DFT results

the single-layer tool (HSE06, on r2SCAN+rVV10's structure) run on BiS3Sb3Te3 in Cm finished: band gap of a free layer in HSE06 = 1.29 eV
the single-layer tool (HSE06, on r2SCAN+rVV10's structure) run on BiSSbTe2 in R3m finished: band gap of a free layer in HSE06 = 1.26 eV
the single-layer tool (HSE06, on r2SCAN+D3's structure) run on 1T-hafnium disulfide in P-3m1, orbitals: Hf S finished: band gap of a free layer in HSE06 = 2.15 eV
the single-layer tool (HSE06, on r2SCAN+rVV10's structure) run on rhombohedral Bi2Se3 in R-3m finished: band gap of a free layer in HSE06 = 1.44 eV
DFT-HSE06 run on rhombohedral antimony(III) telluride in R-3m finished: band gap of a free layer in HSE06 = 1.11 eV